Relaxed structures from a DFT study of interstitial H in amorphous In-Ge oxide (In:Ge = 5:1)

They can include metastable forms and reference structures, such as a clean host or a free molecule. Learned potentials proposed many of the starting structures, and made any amorphous part.

A periodic cell (Ge10HIn50O95, charge +1), relaxed in r2SCAN:
156
Lattice="12.7731 0 0 0 12.7731 0 0 0 12.7731" pbc="T T T"
In 4.242 1.939 0.048
H 10.569 3.131 0.023
O 12.417 8.953 0.038
In 1.23 0.539 0.092
O 1.686 6.584 0.056
O 4.209 4.175 0.281
O 4.693 6.652 0.347
O 3.203 9.399 0.358
O 6.244 1.079 0.529
O 0.613 4.075 0.526
O 6.092 8.951 0.642
In 9.249 5.149 0.674
O 12.12 1.134 0.796
O 11.031 6.263 0.843
Ge 4.449 8.284 0.848
O 0.873 11.29 0.767
O 10.251 3.287 0.951
O 7.468 3.874 1.058
In 9.145 11.124 1.1
In 8.442 1.938 1.333
In 0.34 5.991 1.52
O 9.483 8.982 1.516
In 2.875 11.242 1.645
In 7.748 7.8 1.73
O 9.593 0.284 1.82
In 12.229 3.049 1.855
In 0.163 9.797 2.088
O 7.344 11.194 2.134
O 4.143 2.314 2.169
O 1.872 0.578 2.259
In 6.204 0.177 2.423
In 3.688 4.558 2.369
O 11.187 10.89 2.385
O 8.495 5.986 2.549
O 0.615 7.83 2.547
O 4.075 8.138 2.578
O 4.458 11.85 2.753
In 11.378 0.154 2.909
O 2.307 6.051 2.867
O 12.185 4.882 3.146
O 5.456 5.444 3.081
O 2.054 9.82 3.102
Ge 2.791 1.733 3.175
O 7.304 1.873 3.193
In 7.253 4.209 3.218
Ge 2.312 7.903 3.17
O 2.068 3.359 3.384
O 9.359 3.728 3.549
O 7.011 8.352 3.531
O 11.963 2.017 3.557
In 10.161 5.631 3.83
In 10.372 9.466 3.76
In 7.089 10.393 4.054
In 5.276 7.382 4.194
O 10.741 7.512 4.171
O 6.379 12.409 4.598
O 3.493 1.18 4.685
O 12.262 9.522 4.742
O 9.055 10.693 4.655
In 0.775 4.452 4.773
In 4.336 11.915 4.828
O 10.128 0.58 4.923
In 10.435 2.675 4.93
O 3.027 7.767 4.866
O 12.675 12.411 4.87
O 5.164 9.728 5.01
O 6.681 3.638 5.127
In 7.253 1.474 5.449
O 0.688 6.467 5.559
In 0.858 10.699 5.686
O 9.246 5.829 5.796
O 6.353 6.49 5.761
O 11.846 3.809 5.93
O 2.81 11.165 5.894
Ge 11.403 0.04 5.993
In 11.769 7.816 6
O 4.247 4.505 6.222
Ge 5.944 4.809 6.207
Ge 2.021 7.378 6.288
O 1.84 3.573 6.44
O 7.366 9.482 6.384
In 3.699 2.386 6.467
O 8.925 2.654 6.508
In 8.185 7.497 6.568
O 9.957 8.722 6.75
Ge 5.639 9.723 6.728
O 5.605 1.464 6.812
In 9.024 10.794 6.801
O 1.036 8.757 6.865
O 11.011 11.466 7.036
O 8.126 0.004 7.145
O 5.231 11.347 7.285
O 11.667 1.183 7.367
In 8.922 4.648 7.436
O 2.524 1.1 7.614
In 0.119 2.986 7.567
O 2.926 6.826 7.633
O 6.786 4.563 7.744
O 5.316 8.346 7.684
O 0.883 11.391 7.879
In 3.04 11.871 7.852
In 2.704 4.849 8.132
O 11.552 7.145 8.101
O 0.595 5.101 8.167
In 6.285 0.155 8.303
In 9.248 1.514 8.268
O 8.634 6.598 8.473
O 4.003 3.279 8.621
O 10.17 3.582 8.805
O 8.886 10.15 8.826
In 1.068 9.512 8.925
In 12.018 12.237 8.904
In 10.276 8.614 8.952
O 3.151 10.038 8.983
Ge 12.661 6.309 9.167
O 7.39 2.012 9.253
O 0.784 2.457 9.447
In 5.932 3.564 9.424
In 4.587 8.549 9.549
In 2.832 1.808 9.641
O 3.91 12.754 9.645
O 10.166 0.259 9.693
O 11.798 10.127 9.652
O 0.696 7.651 9.938
O 7.017 12.201 10.118
O 2.304 4.696 10.322
Ge 10.552 4.167 10.42
In 8.916 11.367 10.43
O 11.918 5.323 10.466
In 7.978 6.592 10.492
O 6.6 8.191 10.545
O 6.289 5.196 10.683
O 3.413 7.56 10.839
O 9.725 7.878 10.842
O 5.224 2.281 10.996
O 1.517 10.229 10.981
O 5.101 10.162 11.027
In 3.383 11.261 10.996
O 12.697 12.739 10.994
In 0.745 3.599 11.245
O 9.201 4.858 11.245
In 6.964 1.144 11.273
O 11.352 2.91 11.349
Ge 6.532 9.484 11.726
In 12.364 10.764 11.716
In 10.845 0.836 11.813
O 2.272 2.06 11.784
In 3.271 5.697 11.787
In 1.65 8.324 11.817
O 8.841 1.405 12.091
O 7.98 10.354 12.065
O 10.354 11.462 12.097
In 10.574 8.021 12.676
O 3.303 12.508 12.701
In 6.142 5.094 12.752
O 7.767 6.591 12.762

A periodic cell (Ge10HIn50O95, charge +1), relaxed in HSE06:
156
Lattice="12.7731 0 0 0 12.7731 0 0 0 12.7731" pbc="T T T"
In 4.238 1.958 0.041
H 10.55 3.128 0.014
O 7.766 6.589 -0.001
O 12.408 8.964 0.012
In 1.232 0.549 0.103
O 1.668 6.599 0.051
O 4.213 4.199 0.277
O 4.703 6.67 0.323
O 3.219 9.394 0.357
O 6.23 1.075 0.526
O 0.581 4.082 0.525
O 6.101 8.951 0.632
In 9.25 5.155 0.673
O 0.873 11.302 0.75
O 12.123 1.149 0.764
O 11.027 6.27 0.836
O 10.232 3.284 0.936
Ge 4.464 8.289 0.852
O 7.474 3.878 1.05
In 9.142 11.111 1.085
In 8.445 1.919 1.313
In 0.336 5.993 1.524
O 9.48 8.992 1.459
In 2.878 11.248 1.636
In 7.775 7.807 1.73
O 9.605 0.259 1.807
In 12.2 3.054 1.842
In 0.178 9.781 2.018
O 4.108 2.344 2.147
O 7.361 11.199 2.147
O 1.871 0.597 2.256
In 6.214 0.167 2.412
In 3.685 4.556 2.366
O 11.229 10.863 2.438
O 8.507 5.991 2.547
O 0.605 7.832 2.555
O 4.085 8.125 2.574
O 4.453 11.87 2.742
O 2.319 6.066 2.815
In 11.366 0.141 2.918
O 2.054 9.804 3.046
O 5.459 5.413 3.072
Ge 2.783 1.749 3.172
O 7.326 1.864 3.163
In 7.274 4.197 3.196
O 12.183 4.885 3.151
Ge 2.314 7.903 3.151
O 2.073 3.372 3.408
O 11.939 2.005 3.524
O 6.971 8.359 3.495
O 9.375 3.755 3.568
In 10.155 5.656 3.846
In 10.436 9.502 3.848
In 7.085 10.391 4.048
In 5.292 7.325 4.159
O 10.729 7.531 4.212
O 6.376 12.428 4.583
O 3.497 1.191 4.669
O 9.031 10.654 4.688
In 0.763 4.442 4.785
O 3.019 7.755 4.842
In 4.336 11.928 4.809
O 10.154 0.581 4.923
In 10.435 2.67 4.919
O 12.265 9.511 4.871
O 12.674 12.387 4.887
O 5.195 9.793 5.023
O 6.726 3.639 5.104
In 7.245 1.482 5.436
O 0.685 6.457 5.567
In 0.873 10.706 5.738
O 9.248 5.831 5.819
O 6.341 6.471 5.754
O 11.859 3.765 5.922
O 2.821 11.197 5.898
Ge 11.413 0.04 6.003
In 11.768 7.795 6.042
O 4.266 4.44 6.166
Ge 5.945 4.783 6.18
Ge 2.034 7.357 6.276
O 7.364 9.455 6.445
In 3.7 2.38 6.462
O 8.933 2.637 6.505
O 1.836 3.572 6.457
In 8.188 7.484 6.607
Ge 5.641 9.74 6.739
O 5.615 1.465 6.802
O 9.95 8.711 6.794
In 9.017 10.781 6.826
O 1.093 8.736 6.893
O 10.989 11.483 7.047
O 8.138 0.002 7.145
O 5.243 11.349 7.334
O 11.705 1.168 7.37
In 8.891 4.629 7.431
O 2.557 1.095 7.612
In 0.128 2.973 7.564
O 2.955 6.75 7.575
O 6.766 4.527 7.719
O 5.248 8.375 7.675
O 0.886 11.383 7.886
In 3.054 11.87 7.866
O 11.55 7.159 8.125
In 2.667 4.828 8.162
O 0.572 5.101 8.173
In 6.317 0.165 8.277
In 9.229 1.519 8.274
O 8.59 6.551 8.478
O 3.99 3.293 8.642
O 10.129 3.586 8.816
In 1.089 9.509 8.929
O 8.918 10.177 8.854
In 12.006 12.223 8.898
In 10.302 8.648 8.975
O 3.15 10.048 9.003
O 7.378 2.021 9.25
Ge 12.655 6.308 9.176
O 0.8 2.483 9.444
In 5.923 3.572 9.425
In 2.817 1.806 9.635
In 4.592 8.565 9.559
O 11.824 10.124 9.646
O 10.16 0.269 9.682
O 3.837 12.752 9.682
O 0.704 7.647 9.93
O 7.011 12.232 10.104
O 2.278 4.716 10.349
Ge 10.541 4.172 10.416
In 8.901 11.403 10.438
O 11.903 5.322 10.457
In 7.979 6.595 10.497
O 6.609 8.204 10.549
O 6.315 5.184 10.687
O 3.413 7.552 10.82
O 9.729 7.877 10.834
O 5.236 2.296 11.009
O 1.519 10.218 10.989
O 5.097 10.163 11.032
In 3.375 11.254 11.014
O 12.683 12.734 10.97
In 6.953 1.153 11.272
O 11.34 2.913 11.337
In 0.741 3.597 11.253
O 9.211 4.873 11.256
Ge 6.53 9.493 11.727
In 12.369 10.773 11.699
In 10.851 0.837 11.798
O 2.267 2.062 11.791
In 3.257 5.711 11.802
In 1.664 8.319 11.798
O 8.834 1.369 12.088
O 7.952 10.4 12.057
O 10.356 11.463 12.086
In 6.144 5.102 12.746
In 10.579 8.015 12.662
O 3.289 12.505 12.706

A periodic cell (Ge10HIn50O95, charge -1), relaxed in r2SCAN:
156
Lattice="12.7731 0 0 0 12.7731 0 0 0 12.7731" pbc="T T T"
In 1.215 0.544 0.049
In 4.19 1.949 0.046
O 12.383 8.951 0.033
O 1.666 6.598 0.054
O 4.165 4.18 0.261
O 4.675 6.623 0.411
O 3.156 9.401 0.416
O 6.047 0.978 0.464
O 0.592 4.078 0.507
In 9.273 5.048 0.61
O 6.066 8.921 0.626
O 0.892 11.276 0.749
O 12.128 1.126 0.785
O 11.023 6.247 0.812
Ge 4.415 8.278 0.84
O 10.159 3.244 0.947
O 7.382 3.82 1.048
In 9.124 11.138 1.077
In 8.578 1.967 1.422
In 0.315 6 1.506
O 9.344 8.881 1.458
In 2.866 11.29 1.643
In 12.05 3.082 1.742
In 7.673 7.674 1.702
O 9.64 0.264 1.91
In 0.106 9.891 2.133
O 7.315 11.219 2.097
O 1.988 0.654 2.173
O 4.202 2.39 2.189
O 10.978 10.731 2.193
In 6.18 0.199 2.382
In 3.711 4.606 2.37
O 8.51 5.907 2.524
O 0.654 7.901 2.474
O 4.049 8.172 2.588
In 11.515 0.081 2.822
O 4.456 11.826 2.787
O 2.289 6.068 2.861
O 12.172 4.908 3.134
O 5.461 5.495 3.104
Ge 2.836 1.793 3.165
O 7.296 1.861 3.177
In 7.247 4.2 3.188
Ge 2.307 7.899 3.171
O 2.025 9.877 3.234
H 0.196 11.854 3.214
O 2.141 3.413 3.437
O 12.008 2.031 3.48
O 7.012 8.34 3.496
In 10.242 9.377 3.614
O 9.332 3.679 3.659
In 10.157 5.582 3.846
In 7.066 10.396 4.003
In 5.269 7.431 4.217
O 10.737 7.486 4.165
O 12.161 9.63 4.613
O 9.018 10.626 4.63
O 6.403 12.423 4.579
O 3.525 1.207 4.672
In 0.744 4.45 4.755
O 10.453 0.403 4.936
In 10.503 2.529 4.888
O 3.011 7.769 4.872
In 4.383 11.971 4.878
O 5.202 9.692 5.005
O 6.636 3.645 5.09
In 1.064 10.664 5.176
In 7.241 1.504 5.436
O 0.648 6.508 5.543
O 0.445 12.611 5.53
O 9.21 5.847 5.779
O 6.349 6.518 5.77
O 11.834 3.767 5.906
O 2.902 11.088 5.915
In 11.769 7.949 5.961
O 4.238 4.555 6.193
Ge 5.938 4.834 6.177
Ge 11.642 12.761 6.155
Ge 1.972 7.423 6.286
In 3.707 2.446 6.439
O 8.939 2.604 6.441
O 1.825 3.612 6.443
O 7.38 9.483 6.438
In 8.195 7.514 6.586
Ge 5.653 9.724 6.735
O 5.607 1.482 6.795
O 9.956 8.755 6.752
O 1.018 8.871 6.76
In 9.067 10.824 6.767
O 8.132 0.008 7.12
O 5.249 11.361 7.25
O 11.047 11.457 7.161
In 8.93 4.623 7.378
O 11.579 1.233 7.493
O 2.615 1.14 7.594
In 0.101 2.987 7.569
O 2.842 6.861 7.649
O 6.799 4.54 7.695
O 5.278 8.35 7.679
In 2.985 11.893 7.838
In 2.645 4.87 8.139
O 11.575 7.242 8.086
In 9.288 1.504 8.235
O 0.531 5.112 8.165
In 6.287 0.161 8.288
O 0.951 11.532 8.252
O 8.624 6.578 8.456
O 4.012 3.352 8.6
O 10.164 3.605 8.755
O 8.874 10.196 8.821
In 1.033 9.562 8.913
In 10.271 8.671 8.97
O 3.156 10.034 8.982
In 11.996 12.29 9.038
O 7.402 2.008 9.246
Ge 12.632 6.349 9.159
O 0.89 2.49 9.404
In 5.952 3.564 9.389
In 2.91 1.824 9.622
In 4.567 8.553 9.554
O 3.958 12.754 9.616
O 11.752 10.124 9.718
O 10.123 0.308 9.755
O 0.733 7.668 9.909
O 6.982 12.203 10.107
O 2.266 4.761 10.314
Ge 10.556 4.16 10.39
In 8.9 11.411 10.438
O 11.861 5.391 10.455
In 7.973 6.582 10.471
O 6.588 8.191 10.538
O 6.255 5.212 10.637
O 9.697 7.87 10.832
O 3.438 7.603 10.92
In 3.351 11.264 10.943
O 5.189 2.322 10.967
O 1.492 10.232 10.992
O 12.655 0.003 11.078
O 5.069 10.156 11.052
O 11.433 2.872 11.16
In 0.745 3.596 11.224
O 9.165 4.813 11.181
In 6.897 1.131 11.287
Ge 6.514 9.485 11.722
O 2.279 2.075 11.76
In 3.249 5.716 11.796
In 1.606 8.348 11.834
In 12.327 10.78 11.752
In 10.784 0.953 11.886
O 7.955 10.364 12.05
O 10.325 11.504 12.094
O 8.734 1.254 12.19
In 6.12 5.04 12.701
O 7.749 6.501 12.729
In 10.54 8.014 12.678
O 3.262 12.493 12.652

A periodic cell (Ge10HIn50O95, charge -1), relaxed in HSE06:
156
Lattice="12.7731 0 0 0 12.7731 0 0 0 12.7731" pbc="T T T"
In 1.216 0.547 0.049
In 4.191 1.974 0.036
O 1.645 6.616 0.05
O 12.376 8.964 0.015
O 4.169 4.209 0.257
O 4.676 6.647 0.396
O 3.163 9.401 0.427
O 6.025 0.972 0.457
O 0.569 4.093 0.501
In 9.272 5.059 0.609
O 6.068 8.926 0.622
O 0.889 11.283 0.744
O 12.135 1.152 0.754
O 11.023 6.253 0.802
Ge 4.424 8.289 0.853
O 10.142 3.261 0.971
O 7.38 3.833 1.046
In 9.147 11.115 1.077
In 8.592 1.958 1.407
O 9.345 8.885 1.41
In 0.31 6.007 1.509
In 2.861 11.304 1.646
In 12.037 3.098 1.727
In 7.699 7.684 1.696
O 9.666 0.251 1.875
In 0.111 9.885 2.093
O 7.347 11.227 2.109
O 1.987 0.666 2.174
O 4.163 2.422 2.166
O 10.984 10.692 2.224
In 6.193 0.183 2.362
In 3.711 4.611 2.374
O 8.523 5.917 2.522
O 0.654 7.909 2.477
O 4.049 8.175 2.594
In 11.522 0.099 2.807
O 2.299 6.084 2.818
O 4.457 11.834 2.778
O 7.316 1.842 3.144
O 12.169 4.924 3.141
O 5.458 5.484 3.106
Ge 2.826 1.81 3.16
In 7.264 4.204 3.166
Ge 2.307 7.9 3.162
O 2.008 9.884 3.223
H 0.177 11.873 3.191
O 11.981 2.047 3.45
O 2.134 3.422 3.452
O 6.981 8.35 3.458
O 9.335 3.705 3.686
In 10.285 9.404 3.685
In 10.15 5.6 3.862
In 7.062 10.395 3.992
In 5.282 7.413 4.203
O 10.714 7.499 4.21
O 6.4 12.431 4.566
O 3.53 1.219 4.654
O 12.17 9.62 4.69
O 8.987 10.584 4.672
In 0.73 4.438 4.765
O 10.475 0.416 4.928
In 10.5 2.53 4.879
O 2.995 7.761 4.857
In 4.386 11.988 4.862
O 5.24 9.709 5.02
O 6.673 3.647 5.062
In 1.087 10.644 5.189
In 7.236 1.514 5.413
O 0.641 6.494 5.549
O 0.434 12.572 5.515
O 9.209 5.84 5.805
O 6.337 6.504 5.766
O 11.846 3.729 5.902
O 2.919 11.112 5.911
In 11.772 7.938 5.996
O 4.254 4.493 6.142
Ge 5.938 4.813 6.146
Ge 11.645 12.753 6.15
Ge 1.976 7.394 6.279
In 3.709 2.437 6.433
O 8.939 2.582 6.439
O 1.819 3.607 6.458
O 7.382 9.446 6.519
In 8.205 7.496 6.627
O 5.62 1.473 6.775
O 9.957 8.743 6.794
O 1.05 8.841 6.78
Ge 5.658 9.728 6.751
In 9.06 10.803 6.799
O 8.151 12.769 7.124
O 11.029 11.469 7.159
O 5.264 11.357 7.282
In 8.896 4.598 7.379
O 11.606 1.217 7.489
O 2.647 1.129 7.588
In 0.107 2.972 7.563
O 2.859 6.788 7.604
O 6.776 4.505 7.668
O 5.213 8.37 7.681
In 2.989 11.884 7.849
O 11.573 7.25 8.104
In 9.282 1.5 8.235
In 2.609 4.843 8.173
O 0.511 5.108 8.173
O 0.952 11.52 8.246
In 6.325 0.166 8.258
O 8.584 6.525 8.465
O 4.002 3.357 8.619
O 10.127 3.6 8.766
In 1.053 9.56 8.915
O 8.909 10.213 8.854
In 10.299 8.697 8.994
O 3.154 10.038 9
In 11.992 12.269 9.025
O 7.394 2.013 9.233
Ge 12.627 6.349 9.164
O 0.906 2.513 9.397
In 5.947 3.569 9.389
In 2.895 1.816 9.611
In 4.571 8.567 9.57
O 3.887 12.75 9.649
O 10.128 0.308 9.744
O 11.779 10.123 9.715
O 0.736 7.666 9.898
O 6.981 12.233 10.094
O 2.246 4.775 10.342
Ge 10.549 4.163 10.386
O 11.844 5.393 10.441
In 7.976 6.585 10.478
O 6.596 8.202 10.549
In 8.886 11.437 10.45
O 6.283 5.198 10.641
O 9.704 7.87 10.826
O 3.429 7.597 10.904
O 5.211 2.337 10.979
O 1.495 10.225 10.999
In 3.345 11.258 10.964
O 5.066 10.156 11.059
O 12.65 12.769 11.065
O 11.431 2.878 11.152
In 0.744 3.59 11.229
O 9.181 4.828 11.194
In 6.896 1.142 11.287
Ge 6.513 9.493 11.728
In 12.333 10.786 11.739
O 2.279 2.074 11.763
In 3.23 5.733 11.815
In 1.612 8.348 11.82
In 10.79 0.949 11.868
O 7.929 10.404 12.049
O 10.328 11.502 12.086
O 8.737 1.263 12.177
In 6.12 5.053 12.697
O 7.745 6.501 12.736
In 10.549 8.01 12.667
O 3.242 12.486 12.661

A periodic cell (Ge10HIn50O95, charge +1), relaxed in r2SCAN:
156
Lattice="12.7731 0 0 0 12.7731 0 0 0 12.7731" pbc="T T T"
In 6.154 5.094 0.003
O 12.395 8.976 0.023
In 1.246 0.524 0.076
In 4.191 1.977 0.067
O 1.716 6.637 0.088
O 4.202 4.201 0.298
O 4.732 6.678 0.314
O 3.237 9.422 0.329
O 6.065 0.98 0.464
O 0.645 4.085 0.512
In 9.3 5.089 0.644
O 6.124 8.953 0.634
O 12.165 1.122 0.813
O 11.049 6.265 0.842
Ge 4.471 8.3 0.838
O 0.853 11.289 0.782
O 10.225 3.284 0.933
O 7.422 3.855 1.117
In 9.172 11.12 1.105
In 0.35 5.987 1.514
O 9.501 8.978 1.507
In 2.877 11.237 1.635
O 9.661 0.315 1.731
In 8.696 2.123 1.709
In 7.777 7.779 1.719
In 12.115 3.094 1.75
In 0.148 9.789 2.083
O 7.381 11.22 2.126
O 4.138 2.34 2.189
O 1.895 0.571 2.261
In 6.213 0.181 2.381
In 3.675 4.565 2.391
O 11.177 10.899 2.388
O 8.516 5.97 2.547
O 0.595 7.829 2.553
O 4.064 8.14 2.559
O 4.48 11.821 2.734
In 11.458 0.16 2.879
O 2.288 6.053 2.867
O 12.167 4.89 3.146
O 5.423 5.503 3.087
O 2.048 9.816 3.085
Ge 2.789 1.739 3.187
O 7.272 1.827 3.24
In 7.205 4.31 3.241
Ge 2.301 7.904 3.158
O 2.086 3.366 3.423
O 11.927 2.058 3.501
O 7.019 8.361 3.503
O 9.295 3.663 3.563
In 10.176 5.601 3.808
In 10.365 9.462 3.762
In 7.091 10.399 4.037
In 5.266 7.438 4.206
O 10.707 7.505 4.181
O 6.369 12.382 4.601
O 3.497 1.172 4.689
O 12.258 9.523 4.735
O 9.052 10.697 4.654
In 0.763 4.439 4.766
In 4.329 11.905 4.805
O 10.137 0.574 4.916
In 10.442 2.662 4.947
O 3.01 7.773 4.857
O 12.683 12.416 4.867
O 5.164 9.687 5.001
O 6.667 3.648 5.121
In 7.237 1.462 5.461
O 0.677 6.458 5.562
O 6.363 6.495 5.742
In 0.858 10.694 5.685
O 9.245 5.795 5.767
O 11.843 3.804 5.934
O 2.816 11.145 5.882
Ge 11.404 0.032 5.993
In 11.766 7.813 5.989
O 4.239 4.518 6.194
Ge 5.933 4.821 6.204
Ge 2.011 7.375 6.284
O 1.833 3.572 6.448
O 7.37 9.467 6.376
In 3.707 2.399 6.46
O 8.91 2.634 6.514
In 8.2 7.482 6.539
O 9.953 8.721 6.741
Ge 5.645 9.702 6.719
O 5.616 1.473 6.834
In 9.016 10.795 6.799
O 1.031 8.761 6.863
O 11.003 11.471 7.048
O 8.109 12.768 7.176
O 5.238 11.324 7.272
O 11.685 1.175 7.367
In 8.925 4.639 7.425
O 2.594 1.079 7.622
In 0.12 2.982 7.578
O 2.91 6.818 7.628
O 6.785 4.566 7.736
O 5.306 8.329 7.675
In 3.057 11.852 7.842
O 0.881 11.4 7.883
In 2.674 4.846 8.146
O 11.555 7.165 8.092
O 0.566 5.096 8.194
In 6.252 0.132 8.324
In 9.214 1.518 8.292
O 8.64 6.587 8.456
O 4.016 3.311 8.593
O 10.187 3.586 8.775
O 8.872 10.144 8.823
In 10.262 8.61 8.943
In 1.052 9.528 8.927
In 12.021 12.276 8.921
O 3.151 10.036 8.993
Ge 12.644 6.325 9.176
O 7.372 2.01 9.321
O 0.903 2.462 9.41
In 5.931 3.574 9.418
In 4.601 8.539 9.546
In 2.937 1.798 9.646
O 4.015 12.724 9.623
O 10.158 0.307 9.735
O 11.764 10.16 9.669
O 0.68 7.672 9.941
O 7.05 12.197 10.139
O 2.311 4.729 10.333
Ge 10.597 4.146 10.402
In 8.956 11.371 10.415
O 11.882 5.378 10.488
In 7.992 6.55 10.483
O 6.615 8.155 10.544
O 6.306 5.174 10.704
O 3.402 7.574 10.828
O 9.737 7.829 10.823
O 5.116 2.29 10.954
O 5.147 10.157 11.002
O 1.505 10.251 10.977
In 3.409 11.237 10.981
O 12.696 12.761 11.003
O 11.465 2.85 11.178
In 0.782 3.579 11.227
O 9.173 4.718 11.213
In 6.811 1.093 11.3
Ge 6.569 9.463 11.71
In 12.349 10.796 11.722
O 2.28 2.053 11.783
H 8.846 2.589 11.822
In 3.273 5.722 11.803
In 1.648 8.349 11.81
In 10.872 0.934 11.886
O 8.032 10.318 12.043
O 8.758 1.657 12.09
O 10.334 11.577 12.107
In 10.576 8 12.66
O 3.268 12.476 12.672
O 7.826 6.555 12.755

A periodic cell (Ge10HIn50O95, charge +1), relaxed in HSE06:
156
Lattice="12.7731 0 0 0 12.7731 0 0 0 12.7731" pbc="T T T"
In 6.16 5.108 0
In 1.248 0.532 0.085
In 4.186 2.018 0.064
O 1.688 6.646 0.074
O 4.21 4.232 0.303
O 4.74 6.697 0.293
O 3.245 9.405 0.331
O 6.023 0.973 0.452
O 0.612 4.088 0.51
In 9.302 5.094 0.646
O 6.13 8.955 0.631
O 12.159 1.131 0.775
O 11.047 6.269 0.829
Ge 4.485 8.304 0.849
O 0.842 11.3 0.764
O 10.206 3.285 0.939
O 7.422 3.869 1.127
In 9.18 11.116 1.097
O 9.503 8.99 1.443
In 0.343 5.986 1.516
In 2.877 11.233 1.612
In 8.719 2.115 1.739
In 12.095 3.089 1.737
In 7.808 7.793 1.718
O 9.667 0.292 1.765
In 0.157 9.768 2.007
O 7.4 11.219 2.134
O 1.894 0.599 2.248
O 4.103 2.383 2.175
In 6.219 0.158 2.356
In 3.683 4.578 2.405
O 11.213 10.87 2.435
O 8.539 5.984 2.55
O 0.58 7.828 2.558
O 4.07 8.133 2.561
O 4.467 11.833 2.716
O 2.294 6.071 2.81
In 11.457 0.144 2.891
O 2.04 9.8 3.025
O 5.426 5.506 3.096
Ge 2.298 7.905 3.138
Ge 2.777 1.762 3.181
O 7.284 1.784 3.224
In 7.223 4.343 3.224
O 12.158 4.891 3.153
O 2.083 3.384 3.446
O 11.906 2.045 3.47
O 7 8.374 3.47
O 9.305 3.676 3.571
In 10.179 5.618 3.824
In 10.426 9.497 3.85
In 7.094 10.397 4.035
In 5.277 7.44 4.202
O 10.69 7.524 4.216
O 6.356 12.371 4.59
O 3.492 1.18 4.67
O 9.036 10.667 4.687
In 0.748 4.428 4.781
O 2.987 7.763 4.833
In 4.321 11.916 4.777
O 10.17 0.576 4.926
In 10.441 2.655 4.939
O 12.259 9.505 4.862
O 12.684 12.382 4.877
O 5.188 9.688 5.014
O 6.725 3.657 5.09
In 7.224 1.465 5.437
O 0.665 6.445 5.572
O 6.36 6.486 5.739
In 0.875 10.689 5.732
O 9.26 5.794 5.791
O 11.86 3.748 5.932
O 2.827 11.167 5.877
Ge 11.424 0.028 6.004
In 11.756 7.787 6.029
O 4.264 4.452 6.112
Ge 5.938 4.801 6.166
Ge 2.015 7.349 6.271
In 3.709 2.398 6.45
O 7.369 9.444 6.431
O 8.915 2.613 6.512
O 1.835 3.577 6.463
In 8.204 7.467 6.581
Ge 5.647 9.705 6.731
O 5.621 1.467 6.81
O 9.943 8.711 6.784
In 9.005 10.788 6.824
O 1.086 8.736 6.893
O 10.981 11.486 7.058
O 8.107 12.764 7.179
O 5.245 11.318 7.3
O 11.754 1.148 7.37
In 8.893 4.617 7.42
O 2.624 1.079 7.617
In 0.147 2.954 7.572
O 2.941 6.738 7.564
O 6.763 4.531 7.704
O 5.259 8.351 7.685
In 3.069 11.854 7.843
O 0.889 11.386 7.882
O 11.549 7.178 8.113
In 2.633 4.829 8.186
O 0.541 5.091 8.205
In 6.262 0.14 8.299
In 9.175 1.523 8.302
O 8.596 6.536 8.461
O 4.011 3.331 8.6
O 10.131 3.581 8.793
In 1.079 9.522 8.928
O 8.905 10.175 8.851
In 12.01 12.254 8.908
In 10.292 8.652 8.964
O 3.157 10.053 9.008
Ge 12.632 6.324 9.182
O 7.346 2.022 9.317
O 0.936 2.49 9.409
In 5.923 3.594 9.418
In 2.942 1.802 9.639
In 4.611 8.556 9.565
O 3.976 12.731 9.637
O 10.148 0.314 9.717
O 11.795 10.155 9.659
O 0.689 7.665 9.927
O 7.036 12.236 10.126
Ge 10.582 4.149 10.399
O 2.295 4.741 10.364
In 8.929 11.409 10.424
O 11.856 5.383 10.474
In 7.995 6.559 10.487
O 6.627 8.175 10.558
O 6.332 5.169 10.71
O 3.4 7.561 10.805
O 9.736 7.84 10.812
O 5.118 2.313 10.96
O 1.51 10.238 10.979
O 5.137 10.158 11.016
In 3.403 11.241 10.978
O 12.688 12.753 10.968
O 11.463 2.857 11.161
In 0.783 3.573 11.235
O 9.185 4.736 11.232
In 6.792 1.111 11.301
Ge 6.565 9.479 11.72
In 12.357 10.804 11.7
In 10.887 0.931 11.846
O 2.281 2.052 11.792
In 3.261 5.737 11.822
In 1.662 8.341 11.786
H 8.851 2.565 11.862
O 7.997 10.377 12.041
O 8.755 1.629 12.095
O 10.336 11.584 12.096
In 10.581 7.992 12.642
O 3.24 12.457 12.664
O 7.827 6.556 12.769
O 12.385 8.986 12.763
